Computed values

crystal; space group; case; method; remark; result
tantalum phosphide; I4_1md; freestanding nanowire (growth direction [100], diameter 2.05 nm), modeled as a periodic Ta35P35 cell of 70 atoms; RPBE on rescaled r2SCAN geometries; "not checked against measurements; partly reconstructed from the ideal cut"; "excess energy over the bulk crystal (0 K) 0.435 eV/atom; excess energy per nominal surface area (0 K) 2.24 J/m²"
Pt2Al3; P-3m1; free-standing (10-10) slab, 1.9 nm thick,, 16-layer slab, Al-terminated on both sides; RPBE on rescaled r2SCAN geometries; not checked against measurements; "excess energy over the bulk crystal (0 K, surplus atoms referred to Al metal) 0.123 eV/atom; excess energy per nominal surface area (0 K, surplus atoms referred to Al metal) 1.15 J/m²"
triniobium aluminide; Pm-3n; free-standing (110) slab, 1.01 nm thick,, 11 atomic planes, both surfaces ending in Nb 0.92 Å above the adjacent Al plane as cut; PBEsol on rescaled r2SCAN geometries; not checked against measurements; "excess energy over the bulk crystal (0 K, surplus atoms referred to Al metal) 0.453 eV/atom; excess energy per nominal surface area (0 K, surplus atoms referred to Al metal) 2.12 J/m²"
platinum dialuminide; Fm-3m; freestanding nanowire (growth direction [110], diameter 1.46 nm), modeled as a periodic Al27Pt14 cell of 41 atoms; r2SCAN; not checked against measurements; "excess energy over the bulk crystal (0 K, surplus atoms referred to Pt metal) 0.420 eV/atom; excess energy per nominal surface area (0 K, surplus atoms referred to Pt metal) 1.44 J/m²"
ditantalum silicide; I4/mcm; free-standing (100) slab, 0.41 nm thick,, 4-layer slab, Si-terminated on both sides; r2SCAN; not checked against measurements; "excess energy over the bulk crystal (0 K, surplus atoms referred to diamond Si) 1.141 eV/atom; excess energy per nominal surface area (0 K, surplus atoms referred to diamond Si) 2.34 J/m²"
OsAl; Pm-3m; freestanding nanowire (growth direction [111], diameter 0.96 nm), modeled as a periodic Al14Os14 cell of 28 atoms; RPBE on rescaled r2SCAN geometries; not checked against measurements; "excess energy over the bulk crystal (0 K) 0.853 eV/atom; excess energy per nominal surface area (0 K) 2.38 J/m²"
Al3Hf; I4/mmm; free-standing 0.45 nm thick (101) film, D022 structure, 5 atomic layers, both faces Al-terminated and cut 0.90 Å above the next Al layer; RPBE on rescaled r2SCAN geometries; not checked against measurements; "excess energy over the bulk crystal (0 K, surplus atoms referred to Al metal) 0.687 eV/atom; excess energy per nominal surface area (0 K, surplus atoms referred to Al metal) 1.41 J/m²"
Pd2Al3; P-3m1; free-standing (11-20) slab, 1.48 nm thick,, 7-layer slab; RPBE on rescaled r2SCAN geometries; not checked against measurements; "excess energy over the bulk crystal (0 K) 0.166 eV/atom; excess energy per nominal surface area (0 K) 1.20 J/m²"
palladium monosilicide; Pnma; free-standing (010) slab, 0.52 nm thick,, 3-layer slab; r2SCAN; not checked against measurements; "excess energy over the bulk crystal (0 K) 0.492 eV/atom; excess energy per nominal surface area (0 K) 1.38 J/m²"
Cu3Al; Pmmn; freestanding nanowire (growth direction [010], diameter 0.49 nm), 8-atom periodic unit of composition Al2Cu6, a shorter than b; RPBE on rescaled r2SCAN geometries; "not checked against measurements; run without spin, though it may be magnetic"; "excess energy over the bulk crystal (0 K) 0.858 eV/atom; excess energy per nominal surface area (0 K) 1.33 J/m²"
titanium; P6_3/mmc; free-standing (10-10) slab, 1.78 nm thick,, 14 atomic layers thick, outermost Ti layer on each side 0.85 Å from the subsurface layer before relaxation; PBEsol on rescaled r2SCAN geometries; not checked against measurements; "excess energy over the bulk crystal (0 K) 0.263 eV/atom; excess energy per nominal surface area (0 K) 2.22 J/m²"
tantalum mononitride; Fm-3m; free-standing (100) slab, 1.1 nm thick,, 5-layer slab; r2SCAN; not checked against measurements; "excess energy over the bulk crystal (0 K) 0.132 eV/atom; excess energy per nominal surface area (0 K) 1.10 J/m²"
zirconium disilicide; Cmcm; freestanding nanowire (growth direction [100], diameter 0.83 nm), modeled as a periodic Zr4Si8 cell of 12 atoms; RPBE on rescaled r2SCAN geometries; "not checked against measurements; partly reconstructed from the ideal cut"; "excess energy over the bulk crystal (0 K) 0.794 eV/atom; excess energy per nominal surface area (0 K) 1.56 J/m²"
OsSi; Pm-3m; free-standing 3.09 nm thick (100) film, 21 atomic layers, both faces Si-terminated; PBEsol on rescaled r2SCAN geometries; not checked against measurements; "excess energy over the bulk crystal (0 K, surplus atoms referred to diamond Si) 0.113 eV/atom; excess energy per nominal surface area (0 K, surplus atoms referred to diamond Si) 2.20 J/m²"
ScAl; Pm-3m; freestanding nanowire (growth direction [100], diameter 0.6 nm), modeled as a periodic Al3Sc2 cell of 5 atoms; RPBE on rescaled r2SCAN geometries; not checked against measurements; "excess energy over the bulk crystal (0 K, surplus atoms referred to Al metal) 1.083 eV/atom; excess energy per nominal surface area (0 K, surplus atoms referred to Al metal) 1.33 J/m²"
VSi2; P6222; free-standing 1.9 nm thick (0001) film, 9 atomic layers; PBEsol on rescaled r2SCAN geometries; not checked against measurements; "excess energy over the bulk crystal (0 K) 0.196 eV/atom; excess energy per nominal surface area (0 K) 2.39 J/m²"